Simulation summary

Ca6SnO8 in No. 225, vacant Ca site (Va_Ca)
functional: r2SCAN with HSE06 band edges
remark: further charges may be stable
E(2−/−) - E_VBM: 1.79 eV
E_CBM - E(2−/−): 3.12 eV

ordered W0.5Mo0.5F3 in No. 148, (01-12) slab, terminated by a half-occupied layer of F, with 2 F and WMo beneath, from the bulk band edges
functional: hybrid DFT (HSE06)
ionization potential (IP): 5.8 eV

AgCu2SbS4 in No. 121
functional: DFT (r2SCAN)
N(EF) including spin-orbit coupling: 0.003 per eV per atom

K2TiO3 in No. 63, vacant O site (Va_O), Wyckoff 8e, x = 0.37, y = 0, z = 0
functional: hybrid DFT (HSE06)
remark: further charges may be stable
E(+/2+) - E_VBM: 3.00 eV
E_CBM - E(+/2+): 2.19 eV
E(0/+) - E_VBM: 3.72 eV
E_CBM - E(0/+): 1.47 eV